{"formula": "NaLiNi2I2O12", "sg": "P2, no. 3", "xc": "r²SCAN+U+rVV10", "calculated band gap [eV]": 1.85}
{"formula": "UCr2Al20", "sg": "Fd-3m, no. 227", "xc": "DFT-r2SCAN", "formation energy [eV per atom]": -0.14}
{"formula": "Cs2MnBr5", "sg": "P4/mmm, no. 123", "xc": "r²SCAN+rVV10", "density [g/cm³]": 4.06, "energy above competing phases [meV/atom]": 17, "cohesive energy [eV/atom]": 3.11}
{"formula": "Er2AlTe", "sg": "Cmcm", "xc": "DFT-r2SCAN", "shear modulus [GPa]": 41, "Young's modulus [GPa]": 103}
{"formula": "AgAl5S8", "sg": "F-43m, no. 216", "xc": "DFT-r2SCAN", "electronic permittivity by r2SCAN": 5.95}
{"formula": "HgGe2O5", "sg": "P-1, no. 2", "xc": "a fit to the RPA's screening (on r²SCAN's bands)", "inverse range of the screening [Å⁻¹]": 1.42}
{"formula": "Fe5Ni3", "sg": "P4/mmm, no. 123", "xc": "DFT-r2SCAN", "largest atomic moment [μB]": 3.05, "magnetisation [T]": 2.08, "size of the spin polarisation at Fermi level [%]": 57, "lead of parallel spins over the best other order [meV per magnetic atom]": 67, "experimental value": "Fe0.625Ni0.375 (alloy): saturation moment per atom = 1.914 μB (2 K, mean moment, mainly fcc)"}
{"formula": "LiTaTeO6", "sg": "P-421m, no. 113", "xc": "DFT-HSE06", "calculated least direct gap [eV]": 3.70}